DFT results

With r2SCAN, we obtain for Mg5Ga4Al4 [I4/m] a Re(ε) at 633 nm of -14 and an imaginary part of the dielectric constant at a wavelength of 633 nm of 38.
Calculations on Nb2Rh3In2 [R-3m] with r2SCAN yield a Re(ε) at 633 nm of 7.6 and an imaginary part of the dielectric constant at a wavelength of 633 nm of 20.
With r2SCAN, we obtain for LaIr2Si4 [Pnma] a Re(ε) at 633 nm of 13 and an imaginary part of the dielectric constant at a wavelength of 633 nm of 15.
Calculations on Y3Pd5 [P-62m] with r2SCAN yield a Re(ε) at 633 nm of 0.62 and an imaginary part of the dielectric constant at a wavelength of 633 nm of 17.